Q: What does r2SCAN meta-GGA give for tetragonal AuSrBaSb (201) [P4/nmm]?
A: The surface energy per unit area is 0.51 J m-2.

Task: estimate the r2SCAN meta-GGA result for monoclinic Os<sub>5</sub>Zr<sub>4</sub>Sc (13-2) [C2/m].
Answer: surface energy per unit area 2.82 J m-2

Q: What does DFT (PBEsol) give for cubic AuLi<sub>2</sub> (210) [Fm-3m]?
A: The surface energy per unit area is 0.47 J m-2.

Task: estimate the r2SCAN meta-GGA result for hexagonal IrMo (20-21) [P-6m2].
Answer: surface energy per unit area 3.01 J m-2

Q: What does r2SCAN meta-GGA give for the (10-12) surface of Mg3W2Mo3N10 [P63/mmc]?
A: The surface energy per unit area is 3.00 J m-2.

Task: estimate the r²SCAN+rVV10 result for the (013) surface of TlI2 [P21/c].
Answer: surface energy per unit area 0.21 J m-2

Task: estimate the r2SCAN meta-GGA result for trigonal Ru<sub>3</sub>Ti<sub>2</sub>Sc (0001) [P-3m1].
Answer: surface energy per unit area 2.50 J m-2

Task: estimate the r2SCAN meta-GGA result for the (103) surface of Y4BiO4Te [P4/mmm].
Answer: surface energy per unit area 0.83 J m-2

Task: estimate the r2SCAN meta-GGA result for ordered inverse spinel zinc orthotitanate (001).
Answer: surface energy per unit area 1.07 J m-2

Task: estimate the r2SCAN meta-GGA result for the (110) surface of Cs2CrTe2 [Ibam].
Answer: surface energy per unit area 0.15 J m-2

Task: estimate the r²SCAN+rVV10 result for orthorhombic Pd<sub>2</sub>K<sub>4</sub>TeSe<sub>2</sub>S (011) [Pmm2] (remark: may be polar).
Answer: surface energy per unit area 0.52 J m-2

Task: estimate the r2SCAN meta-GGA result for monoclinic Ru<sub>4</sub>ThSb<sub>2</sub>As<sub>10</sub> (100) [C2/m] (remark: may be polar).
Answer: surface energy per unit area 1.09 J m-2

Q: What does r²SCAN+rVV10 give for the (10-12) surface of InPb2Bi [P-6m2]?
A: The surface energy per unit area is 0.47 J m-2.

Q: What does r²SCAN+rVV10 give for tetragonal Mg<sub>2</sub>Li<sub>2</sub>NaKSi<sub>2</sub>S<sub>8</sub> (201) [P-4] (remark: perhaps lowered by a distortion)?
A: The surface energy per unit area is 0.60 J m-2.

Q: What does r2SCAN meta-GGA give for orthorhombic PtFe<sub>3</sub> (100) [Immm]?
A: The surface energy per unit area is 2.31 J m-2.

Task: estimate the r2SCAN meta-GGA result for orthorhombic W<sub>2</sub>YO<sub>6</sub> (111) [Pmc2<sub>1</sub>].
Answer: surface energy per unit area 1.30 J m-2

Q: What does DFT (PBEsol) give for monoclinic Sc<sub>4</sub>SbI<sub>5</sub> (100) [C2/m]?
A: The surface energy per unit area is 0.14 J m-2.

Q: What does r²SCAN+rVV10 give for monoclinic Pt<sub>3</sub>Te<sub>22</sub> (001) [Cm]?
A: The surface energy per unit area is 0.22 J m-2.

Q: What does r2SCAN meta-GGA give for cubic Ti<sub>3</sub>Mg<sub>2</sub>O<sub>8</sub> (100) [P4<sub>3</sub>32]?
A: The surface energy per unit area is 1.09 J m-2.

Q: What does r2SCAN meta-GGA give for monoclinic Fe<sub>3</sub>RbTe<sub>3</sub> (101) [P2<sub>1</sub>/m]?
A: The surface energy per unit area is 0.22 J m-2.

Task: estimate the r²SCAN+rVV10 result for monoclinic GeIrSe (001) [P2<sub>1</sub>/c].
Answer: surface energy per unit area 1.27 J m-2

Task: estimate the r2SCAN meta-GGA result for cubic La<sub>4</sub>Ge<sub>3</sub> (211) [I-43d].
Answer: surface energy per unit area 0.98 J m-2

Task: estimate the r²SCAN+rVV10 result for a (001)-oriented surface of orthorhombic SF<sub>4</sub> (sulfur tetrafluoride) [Fdd2].
Answer: surface energy per unit area 0.12 J m-2

Task: estimate the r2SCAN meta-GGA result for the (110) surface of Hf3Ag [Pm-3m].
Answer: surface energy per unit area 1.89 J m-2

Q: What does r²SCAN+rVV10 give for the (001) surface of Cs3TaSb8 [C2]?
A: The surface energy per unit area is 0.20 J m-2.

Q: What does r2SCAN meta-GGA give for tetragonal Nb<sub>2</sub>Zr<sub>2</sub>Ba<sub>3</sub>KO<sub>12</sub> (001) [P-4m2]?
A: The surface energy per unit area is 1.08 J m-2.

Task: estimate the r2SCAN meta-GGA result for orthorhombic UBiBaKO<sub>7</sub> (103) [Imma] (remark: may be polar).
Answer: surface energy per unit area 0.89 J m-2

Q: What does r2SCAN meta-GGA give for the (10-14) surface of CdSn2GeSe4 [R3m]?
A: The surface energy per unit area is 0.25 J m-2.

Task: estimate the r2SCAN meta-GGA result for monoclinic AlBe<sub>2</sub>F<sub>7</sub> (001) [C2].
Answer: surface energy per unit area 0.88 J m-2

Q: What does r2SCAN meta-GGA give for the (131) surface of BaAl3 [Cmcm]?
A: The surface energy per unit area is 0.80 J m-2.

Q: What does r2SCAN meta-GGA give for monoclinic GaZnGeN<sub>3</sub> (001) [P2<sub>1</sub>]?
A: The surface energy per unit area is 1.81 J m-2.

Task: estimate the r²SCAN+rVV10 result for a (0001)-oriented KGaAl2SnP4 surface [P63mc, hexagonal] (remark: may be polar).
Answer: surface energy per unit area 0.70 J m-2